First-principles data

Task: estimate the transition-state theory on rev-vdW-DF2 with r2SCAN+rVV10's prefactor result for a single W adatom on graphene (remark: the same calculation in r2SCAN+rVV10 missed its lab check on barriers; functionals disagree on its spin; only a scale, as the barrier is under 3 kT).
Answer: single-path hopping rate in the most favorable direction at 25 °C 2.4e+11 s⁻¹, single-path hopping rate in the most favorable direction at 100 °C 3e+11 s⁻¹, single-path hopping rate in the most favorable direction at 250 °C 3.8e+11 s⁻¹ and single-path hopping rate in the most favorable direction at 400 °C 4.3e+11 s⁻¹

Task: estimate the transition-state theory on RPBE result for a single Cu adatom on Ni(111) under 1.5% of biaxial compression (remark: not checked against measurements; only a scale, as the barrier is under 3 kT).
Answer: single-path hopping rate in the most favorable direction at 25 °C 1.7e+11 s⁻¹, single-path hopping rate in the most favorable direction at 100 °C 2.7e+11 s⁻¹, single-path hopping rate in the most favorable direction at 250 °C 4.6e+11 s⁻¹ and single-path hopping rate in the most favorable direction at 400 °C 6.2e+11 s⁻¹

Q: What does transition-state theory on RPBE with r2SCAN+rVV10's prefactor give for Nb_1 on Ru(0001) (remark: the same calculation in r2SCAN+rVV10 missed its lab check on barriers)?
A: The single-path hopping rate in the most favorable direction at 25 °C is 22000 s⁻¹, the single-path hopping rate in the most favorable direction at 100 °C is 920000 s⁻¹, the single-path hopping rate in the most favorable direction at 250 °C is 6.6e+07 s⁻¹ and the single-path hopping rate in the most favorable direction at 400 °C is 7e+08 s⁻¹.

Q: What does transition-state theory on PBEsol with r2SCAN+rVV10's prefactor give for a lone Ir atom adsorbed on Cu(111) with both in-plane lattice constants expanded by 1.5% (remark: not checked against measurements; functionals disagree on its spin)?
A: The single-path hopping rate in the most favorable direction at 25 °C is 4.9e+10 s⁻¹.

Task: estimate the transition-state theory on RPBE with r2SCAN+rVV10's prefactor result for Ir_1 on Mo(211) (remark: the same calculation in r2SCAN+rVV10 missed its lab check on barriers).
Answer: single-path hopping rate in the most favorable direction at 25 °C 2400 s⁻¹, single-path hopping rate in the most favorable direction at 100 °C 150000 s⁻¹, single-path hopping rate in the most favorable direction at 250 °C 1.6e+07 s⁻¹ and single-path hopping rate in the most favorable direction at 400 °C 2.1e+08 s⁻¹

Q: What does transition-state theory on RPBE give for Pt_1 on Co(0001) (remark: the same calculation in r2SCAN+rVV10 missed its lab check on barriers; only a scale, as the barrier is under 3 kT)?
A: The single-path hopping rate in the most favorable direction at 400 °C is 1.3e+11 s⁻¹.

Q: What does transition-state theory on PBEsol with r2SCAN+rVV10's prefactor give for a single Cu atom adsorbed on Ir(111) at a biaxial strain of −3% (remark: not checked against measurements)?
A: The single-path hopping rate in the most favorable direction at 25 °C is 6.6e+09 s⁻¹, the single-path hopping rate in the most favorable direction at 100 °C is 2.1e+10 s⁻¹ and the single-path hopping rate in the most favorable direction at 250 °C is 7.9e+10 s⁻¹.

Task: estimate the transition-state theory on rev-vdW-DF2 result for a single Cu adatom on clean RuAl(110) (remark: the same calculation in r2SCAN+rVV10 missed its lab check on barriers).
Answer: single-path hopping rate in the most favorable direction at 25 °C 890000 s⁻¹, single-path hopping rate in the most favorable direction at 100 °C 1.4e+07 s⁻¹, single-path hopping rate in the most favorable direction at 250 °C 3.3e+08 s⁻¹ and single-path hopping rate in the most favorable direction at 400 °C 1.9e+09 s⁻¹

Q: What does transition-state theory on PBEsol give for the Cu monomer on Ta(110) with a quarter of the first-layer atoms replaced by Ni (remark: not checked against measurements; the added element's arrangement is assumed)?
A: The single-path hopping rate in the most favorable direction at 25 °C is 100 s⁻¹, the single-path hopping rate in the most favorable direction at 100 °C is 13000 s⁻¹, the single-path hopping rate in the most favorable direction at 250 °C is 3.1e+06 s⁻¹ and the single-path hopping rate in the most favorable direction at 400 °C is 6.5e+07 s⁻¹.

Task: estimate the transition-state theory on r2SCAN+rVV10 result for a single Mo adatom on clean TiC(100) (remark: this method missed its lab check on barriers).
Answer: single-path hopping rate in the most favorable direction at 25 °C 2.9e-05 s⁻¹, single-path hopping rate in the most favorable direction at 100 °C 0.097 s⁻¹, single-path hopping rate in the most favorable direction at 250 °C 1000 s⁻¹ and single-path hopping rate in the most favorable direction at 400 °C 170000 s⁻¹

Q: What does transition-state theory on RPBE with r2SCAN+rVV10's prefactor give for Al_1 on Pt(111) (remark: the same calculation in r2SCAN+rVV10 missed its lab check on barriers)?
A: The single-path hopping rate in the most favorable direction at 25 °C is 6.7e+08 s⁻¹, the single-path hopping rate in the most favorable direction at 100 °C is 4e+09 s⁻¹, the single-path hopping rate in the most favorable direction at 250 °C is 3.1e+10 s⁻¹ and the single-path hopping rate in the most favorable direction at 400 °C is 9.5e+10 s⁻¹.

Task: estimate the transition-state theory on PBEsol with r2SCAN+rVV10's prefactor result for W adatom (single) on W(110), top layer W_3Cu in composition (remark: not checked against measurements; the added element's arrangement is assumed).
Answer: single-path hopping rate in the most favorable direction at 25 °C 3.2e-09 s⁻¹, single-path hopping rate in the most favorable direction at 100 °C 5.1e-05 s⁻¹, single-path hopping rate in the most favorable direction at 250 °C 3.2 s⁻¹ and single-path hopping rate in the most favorable direction at 400 °C 1400 s⁻¹

Task: estimate the transition-state theory on rev-vdW-DF2 with r2SCAN+rVV10's prefactor result for a single Rh adatom on clean TiN(100) (remark: the same calculation in r2SCAN+rVV10 missed its lab check on barriers; the program warned about an electronic state).
Answer: single-path hopping rate in the most favorable direction at 25 °C 56000 s⁻¹, single-path hopping rate in the most favorable direction at 100 °C 1.5e+06 s⁻¹, single-path hopping rate in the most favorable direction at 250 °C 6e+07 s⁻¹ and single-path hopping rate in the most favorable direction at 400 °C 4.7e+08 s⁻¹

Task: estimate the transition-state theory on PBEsol with r2SCAN+rVV10's prefactor result for a single Ni adatom on monolayer MoS2 (remark: the same calculation in r2SCAN+rVV10 missed its lab check on barriers).
Answer: single-path hopping rate in the most favorable direction at 25 °C 0.0021 s⁻¹, single-path hopping rate in the most favorable direction at 100 °C 2.6 s⁻¹, single-path hopping rate in the most favorable direction at 250 °C 8900 s⁻¹ and single-path hopping rate in the most favorable direction at 400 °C 800000 s⁻¹

Task: estimate the transition-state theory on RPBE with r2SCAN+rVV10's prefactor result for Pd_1 on Ag(111) (remark: the same calculation in r2SCAN+rVV10 missed its lab check on barriers; only a scale, as the barrier is under 3 kT).
Answer: single-path hopping rate in the most favorable direction at 25 °C 3.3e+11 s⁻¹, single-path hopping rate in the most favorable direction at 100 °C 4.7e+11 s⁻¹, single-path hopping rate in the most favorable direction at 250 °C 7.1e+11 s⁻¹ and single-path hopping rate in the most favorable direction at 400 °C 8.8e+11 s⁻¹

Q: What does transition-state theory on PBEsol with r2SCAN+rVV10's prefactor give for an individual copper atom adsorbed on Si(111) whose outermost atoms are each terminated by one fluorine atom (remark: the same calculation in r2SCAN+rVV10 missed its lab check on barriers; the adatom is metastable, as it's lower once it enters or rearranges the surface; an idealized termination; only a scale, as the barrier is under 3 kT)?
A: The single-path hopping rate in the most favorable direction at 25 °C is 1e+12 s⁻¹, the single-path hopping rate in the most favorable direction at 100 °C is 1.2e+12 s⁻¹, the single-path hopping rate in the most favorable direction at 250 °C is 1.4e+12 s⁻¹ and the single-path hopping rate in the most favorable direction at 400 °C is 1.5e+12 s⁻¹.